DFT results

Calculations on the etch step (*Si)2SiF2 → the surface without it + SiF2(g) (SiF2 leaving; once the site has reacted with 1 HF) on Si(111), with one H on each top Si atom (1.15 nm² cell) with HSE06-D3(BJ)//r²SCAN+rVV10 (remark: r2SCAN+rVV10 missed its lab check on barriers; no saddle was found) yield an energy barrier of 3.26 eV. Calculations on the etch step (*O)3Si(OCH3) + H2O(g) → (*O)2Si(OCH3)(OH) + *OH (H2O breaking the Si-O back bond) on α-cristobalite SiO2(101) with 4.9 single silanols per nm² (1.63 nm² cell) with rev-vdW-DF2//r²SCAN+rVV10 (remark: r2SCAN+rVV10 missed its lab check on barriers) yield an activation barrier relative to the adsorbed reactants of 1.75 eV, a barrier height relative to the separated reactants of 1.08 eV and an E_a,rev of 0.40 eV.